DFT results

| crystal | symmetry | theory | remark | ΔHf [eV/atom] |
|---|---|---|---|---|
| orthorhombic KRb2CsI4 | Cmmm, No. 65 | PET-MAD-S 1.6 (machine-learned potential) | - | -1.86 |
| orthorhombic AlGa2AgLa | Imm2, No. 44 | HSE06 hybrid DFT | doubtful: it includes the strain energy of another functional's geometry | -0.55 |
| tetragonal In2ZnGeN4 | I-42m, No. 121 | r2SCAN meta-GGA | - | -0.17 |
| cubic AlTiIrNb | F-43m, No. 216 | RPA@PBEsol | not the ground state; doubtful: it includes the strain energy of another functional's geometry | -0.44 |
| Mn5Al2 | R-3m | SevenNet-0 (machine-learned potential) | - | -0.13 |
| Cs2TeBr3Cl3 | Cm | DFT (PBEsol) | doubtful: it relaxed to a cell whose proportions differ from the given one's by over 8% | -1.33 |
| tetragonal SnHf2Sb3 | P-4m2, No. 115 | PET-OMat-S (machine-learned potential) | - | -0.35 |
| ZnSiN2 | R-3m | DFT-LDA | doubtful: it includes the strain energy of another functional's geometry | -0.67 |
| hexagonal Zn2V | P6/mmm, No. 191 | RPA@r²SCAN | not the ground state; doubtful | 0.04 |
| monoclinic Cu10NiCo | C2/m, No. 12 | SevenNet-l3i5 (machine-learned potential) | - | 0.04 |
| half-Heusler NiTiGe | F-43m, No. 216 | DFT (PBEsol) | - | -0.74 |
| hexagonal niobium ditelluride | P63/mmc, No. 194 | r²SCAN+D3(BJ) | - | -0.52 |
| tetragonal AlGa2BSb4 | P-42m, No. 111 | r2SCAN meta-GGA | - | 0.01 |
| LiAuO2 | C2/m | DFT (PBEsol) | - | -0.92 |
| MgAg2SnS4 | P-42m | r2SCAN meta-GGA | - | -0.67 |
| CoC2N2SeS | Cm | rVV10 | doubtful | 0.15 |
| rhombohedral CaLi4Sb2 | R-3m, No. 166 | DFT (PBEsol) | - | -0.78 |
| tetragonal AcKPH | P4/nmm, No. 129 | HSE06 hybrid DFT | - | -0.75 |
| orthorhombic AgFr4Br3 | Cmmm, No. 65 | MS0 | - | -1.40 |
| hexagonal Li2Ca2SbBi | P-6m2, No. 187 | DFT (PBEsol) | - | -0.88 |
| trigonal Al5GaP5Sb | P3m1, No. 156 | optB88-vdW | doubtful: it includes the strain energy of another functional's geometry | -0.57 |
| hexagonal Sr3Ba3As4P2 | P-62m, No. 189 | r2SCAN meta-GGA | - | -1.28 |
| orthorhombic HfCdAg2Se2Te2 | Fmm2, No. 42 | HSE06 hybrid DFT | - | -0.61 |
| rhombohedral Zr2MgN | R3m, No. 160 | rSCAN | doubtful: it includes the strain energy of another functional's geometry | -1.00 |